Task: estimate the r²SCAN result for Mg2SnSiN4 (I-42m) (at 4.5 GPa).
Answer: conduction-band effective mass 0.26 m₀

Task: estimate the GLLB-SC result for tetragonal MgCdSe2 (#115) (keeping the MgCdS2 lattice).
Answer: conduction-band effective mass 0.19 m₀

Task: estimate the TM result for orthorhombic In3Al2P3Sb2 (#44).
Answer: conduction-band effective mass 0.13 m₀

Task: estimate the r²SCAN result for a sheet of MgI2.
Answer: conduction-band effective mass 0.40 m₀